DFT results

compound; space group; method; lowest optical phonon at the zone centre (negative if imaginary) [cm⁻¹]; mean electronic relative permittivity; long-wavelength refractive index (mean over directions); birefringence (extraordinary less ordinary index)
CsZnF3; Pm-3m; r2SCAN; 121.8; 2.641; 1.625; 0.000